Task: estimate the GAM result for a (101̄0) slab of Mg₂PdGa₃ [P6₃/mmc, No. 194] (9.0 Å thick film).
Answer: DOS within ~0.2 eV of EF 0.358 states/eV per atom

Q: What does HSE06 give for NbMnRuIr [F4̄3m, No. 216]?
A: The DOS within ~0.2 eV of EF is 0.109 states/eV per atom, the DOS spin polarization near EF is -14.91 % and the maximum atom-resolved spin moment is 4.257 μ_B.